DFT results

We ran r2SCAN ΔSCF on r2SCAN+rVV10 geometries on a C atom (in C2H5S; bonded to 3 H and C) of reacted EtSH (split into C2H5S (on Si) and H (on O)) on SiO$_{2}$ (amorphous, dried, strained and exposed Si, free OH: 1.4/nm²) (coverage 0.69 × 10¹⁴ cm⁻²) (remark: not checked against measurements; one small patch, and a learned potential made the glass; the surface is metastable, as it has a lower form; other products may be lower) and found that its C 1s core-level shift vs. C bonded to 3 H and C in gaseous EtSH is -0.91 eV, its initial-state part of the C 1s shift (relative to C bonded to 3 H and C in gaseous EtSH) is 0.01 eV and its final-state (screening) part of the C 1s shift (relative to C bonded to 3 H and C in gaseous EtSH) is -0.92 eV.